Simulation summary

clean Co(0001) surface, surface Co atom (bonded to 9 Co, and to S of the adsorbate; 0.1 Å above the adsorbate-free surface's top heavy atom; one of 2 alike) beside intact adsorbed MeSH, surface coverage 1.19 nm⁻² by r2SCAN+rVV10 (remark: at best metastable, as a reacted form is lower) → minimum Co–Co bond length 2.43 Å, largest bonded Co–Co distance 2.54 Å, length of the Co-S bond to the adsorbed species 2.20 Å